Formula	Symmetry	Case	Method	Remark	Result
AgCuZnF6	P-31c	for T = 300 K	r²SCAN	-	cubic anharmonicity of the forces at classical thermal amplitudes as a percentage of the harmonic term 24; four-phonon percentage of the total scattering rate of heat-carrying phonons 12; percentage of κ_lat carried by phonon coherences 21
Li2NbO3	P-1	-	r²SCAN	-	g(EF) 0.026 per eV per atom
I41md TaP(001) on Pnma Ca2SiO4(100)	-	-	r²SCAN+rVV10 with HSE06 band edges	this method failed a lab check: a barrier's change between two metals on one substrate	n-SBH 4.24 eV; p-SBH 1.69 eV
RhAsS	Pca21	-	r²SCAN	signs depend on the cell's orientation	second-order nonlinear coefficient d33 -1.95 pm/V
C12H10BrN3O2S	P-1	-	r²SCAN+rVV10 shifted to the HSE06 gap	-	Abbe no. 4.5
TiGeTe6	C2/m	-	r²SCAN + SOC	The undoped crystal's own electrons and holes change the coefficient by 10 μV/K or more up to 10¹⁹ per cm³ at 600 K and up to 10²⁰ at 900 K, and the second set's often at heavier doping and lower temperature too. Those values, of which some even have their sign reversed, hang on the gap, and on giving electrons and holes the same relaxation time. r2SCAN usually makes a gap too narrow. HSE06 gives these bands a gap of 0.48 eV	Seebeck coefficient along the maximum-conductivity direction at zero doping and T = 600 K 26 uV/K
CoRuIr2	I4/mmm	193Ir Mössbauer effect	r²SCAN	-	Ir quadrupole splitting 0.52 mm/s; EFG tensor eigenvalue Vzz for Ir 3.39 ×10²¹ V/m²; EFG asymmetry parameter η at the Ir site 0.00
Cs3SrHg2F9	P-3m1	-	r²SCAN	-	absolute value of the nuclear quadrupole coupling constant of mercury 4.06 MHz; highest pure quadrupole resonance frequency of mercury 2.03 MHz
Ca2IrPt3Si4	P-4m2	193Ir Mössbauer effect	r²SCAN	-	Ir quadrupole splitting -0.48 mm/s; EFG tensor eigenvalue Vzz for Ir -3.12 ×10²¹ V/m²; EFG asymmetry parameter η at the Ir site 0.00
La2Cu2Au	C2/m	-	r²SCAN	-	EFG tensor eigenvalue Vzz for Au 30.7 ×10²¹ V/m²; EFG asymmetry parameter η at the Au site 0.20; absolute value of the nuclear quadrupole coupling constant of gold 406 MHz; highest pure quadrupole resonance frequency of gold 204 MHz
Sc2Ir5InSi2	P4/mbm	-	r²SCAN	-	EFG asymmetry parameter η at the Si site 0.45
Mg2Ir2B	Cmmm	193Ir Mössbauer effect	r²SCAN	-	Ir quadrupole splitting 3.78 mm/s; EFG tensor eigenvalue Vzz for Ir 22.4 ×10²¹ V/m²; EFG asymmetry parameter η at the Ir site 0.78